First-principles data

At the HSE06 (partly with r2SCAN force constants) + T-matrix and Boltzmann transport level, Si_Al in wurtzite AlN (charge state +1, free-carrier scattering neglected, defect concentration 1 × 10²⁰ cm⁻³, directionally averaged) (remark: the same calculation in r2SCAN missed its lab check on dopants that give free carriers; the defect's scattering is probably a little low) shows a κ_lat at room temperature with boundary scattering (L = 20 nm) of 34.8 W/(m K), a κ_lat at room temperature with boundary scattering (L = 100 nm) of 92.1 W/(m K) and a κ_lat at room temperature with boundary scattering (L = 1000 nm) of 196 W/(m K). According to HSE, a vacancy of La in rhombohedral LaAlO3 (R-3c) (in its lowest form at each charge) (remark: rough, as the host's stress is far from linear; the supercell may bias an open shell's anisotropy; not checked against measurements) has a lowest principal elastic dipole moment at charge -1 and EF = Ev (positive sign: defect expands the lattice) of -3.0 eV, an intermediate principal value of the force dipole tensor (elastic dipole, positive for dilation of the crystal) in the -1 charge state, EF at the valence band top of 0.3 eV and a largest principal value of the elastic dipole tensor in charge state -1 with the Fermi level at the VBM (positive for lattice expansion) of 3.0 eV.